Simulation summary

1. Cu₇Al₂Ga₂ (space group P6̄m2): MACE-MPA-0 (machine-learned potential) cell volume per atom 13.6 Å^3/atom
2. CSi₉ (space group R3m): MACE-MPA-0 (machine-learned potential) elastic modulus C44 41.28 GPa, Hill-averaged Poisson ratio 0.281, empirical-model Hv 6.800 GPa, longitudinal acoustic velocity (polycrystalline average) 7.897 km/s, aggregate shear-wave velocity VS 4.357 km/s, Debye temperature from elastic wave velocities 546.2 K
3. PtCoSi (space group P6₃/mmc): GGA-PBE volumetric mass density 12.38 g/cm3, avg. NN distance rNN 2.428 Å, unit-cell parameter a 3.986 Å, unit-cell parameter c 5.499 Å, average distance from the Co site to its 3 nearest neighbors 2.301 Å
4. InGa3Te4 (space group P3m1), +2% uniaxial strain along [1-100]: MACE-MPA-0+D3(BJ) (machine-learned potential) cell volume per atom 30.7 Å^3/atom